LuSeO3F (P21/m) / DFT (r2SCAN) (remark: elastically unstable) / density 5.56 g/cm3